First-principles data

Crystal	Space group	Case	Functional	Result
Mo5B2Si	I4/mcm	at 20 GPa	PBEsol	ΔV/V -5.920 %
monoclinic In3Cu5O4	C2/m, monoclinic	-	PBE+D4	electronic DOS in a window of about ±0.4 eV centered on the Fermi energy 0.203 states/eV per atom